Simulation summary

formula & case & functional & remark & result \\
\hline
Be-doped 180° (010) domain wall (Be on the Hf site) in the polar orthorhombic Pca2_1 phase of Hf₀.₅Zr₀.₅O₂ & with the tetragonal pattern reversed and the polar layers in register, which is locally Pbca, cations ordered in planes that alternate along c, charge -2, defect at (0, 0, 0) of the non-polar parent's cell, one defect per 53 Å² of wall & HSE06 on r²SCAN+rVV10 geometries & not checked against measurements; the two domains differ here, though by symmetry they shouldn't; uncorrected for its images' field, which can attract the wall & binding energy to the wall (positive if they attract) 0.011 eV; size of its energy difference between the two domains 0.012 eV \\
paired Al_Hf and V_O at the 180° DW on (010) in o-Hf₀.₅Zr₀.₅O₂ (Pca2_1) & with the tetragonal pattern kept and the polar layers in register, cations ordered in planes that alternate along c, charge +1, defect at (0, 0, 0) and (0.25, -0.25, 0.25) of the non-polar parent's cell, 3-fold O site, one defect per 53 Å² of wall & r²SCAN on r²SCAN+rVV10 geometries & not checked against measurements; the defect partly reverses its neighbours; the wall slides freely from some places; uncorrected for its images' field, which can attract the wall & binding energy to the wall (positive if they attract) 0.283 eV \\